hydrogen-occupied oxygen vacancy (one H) in a-In-W-Zn-O, metal atomic ratio In:W:Zn = 3:1:2 was studied in DD-PBE0 (remark: a learned potential made the glass; not checked against measurements), where its standard deviation over sites of the reaction energy per H of filling the vacancy from H2 gas (charge 0 when empty and +1 when filled, Fermi level at the conduction band minimum) equals 0.30 eV and its standard deviation over sites of the reaction energy per H of filling the vacancy from H2 gas (charge +2 when empty and +1 when filled, Fermi level at the conduction band minimum) equals 0.56 eV.